Calculated properties

With HSE06 on r²SCAN geometries, we obtain for an O vacancy (charge +1; the missing O was bonded to 1 In, 1 Ga and 1 Zn; nearest metals Ga at 1.9 Å, Zn at 2.3 Å, In at 2.5 Å, Zn at 3.2 Å and In at 3.4 Å) in amorphous InGaZnO4 (remark: not checked against measurements; a learned potential made the glass; it may ionize in a larger cell; this form is never the stable one in HSE06) a standard deviation of the whole ESR pattern from In, Ga and H hyperfine splittings of 88.6 mT, a standard deviation of the whole ESR pattern from In, Ga and H hyperfine splittings (without the nucleus that adds most) of 44.2 mT and a participation ratio of the spin (as a share of a cell of about 170 atoms) of 0.037.

With r2SCAN meta-GGA, we obtain for an O vacancy holding one H (charge 0; as H on metal; the missing O was bonded to 2 Ga and 1 Zn; nearest metals Zn at 1.8 Å, Ga at 1.9 Å, Ga at 2.1 Å, Zn at 3.4 Å and Ga at 3.5 Å) in amorphous Ga-Zn-O with Ga:Zn = 1:1 (remark: not checked against measurements; a learned potential made the glass; this form is never the stable one in HSE06) a standard deviation of the whole ESR pattern from In, Ga and H hyperfine splittings of 105.0 mT, a standard deviation of the whole ESR pattern from In, Ga and H hyperfine splittings (without the nucleus that adds most) of 17.7 mT and a participation ratio of the spin (as a share of a cell of about 160 atoms) of 0.035.

Calculations on an O vacancy (charge +1; the missing O was bonded to 1 In and 2 Ga; nearest metals Ga at 1.5 Å, Ga at 2.5 Å, In at 2.6 Å, In at 3.4 Å and Ga at 3.6 Å) in amorphous In-Ga-O with In:Ga = 1:5 with HSE06 on r²SCAN geometries (remark: not checked against measurements; a learned potential made the glass; this form is never the stable one in HSE06) yield a standard deviation of the whole ESR pattern from In, Ga and H hyperfine splittings of 135.3 mT, a standard deviation of the whole ESR pattern from In, Ga and H hyperfine splittings (without the nucleus that adds most) of 17.4 mT and a participation ratio of the spin (as a share of a cell of about 180 atoms) of 0.021.

Calculations on an O vacancy holding one H (charge 0; as H on metal; the missing O was bonded to 1 In and 2 Ga; nearest metals In at 1.7 Å, Ga at 1.8 Å, In at 2.7 Å, Ga at 2.8 Å and Ga at 3.3 Å) in In-Ga-Zn oxide (amorphous, 1:2:1 metal atomic ratio) with r2SCAN meta-GGA (remark: not checked against measurements; a learned potential made the glass; it may ionize in a larger cell; this form is never the stable one in HSE06) yield a standard deviation of the whole ESR pattern from In, Ga and H hyperfine splittings of 226.6 mT, a standard deviation of the whole ESR pattern from In, Ga and H hyperfine splittings (without the nucleus that adds most) of 45.0 mT and a participation ratio of the spin (as a share of a cell of about 170 atoms) of 0.061.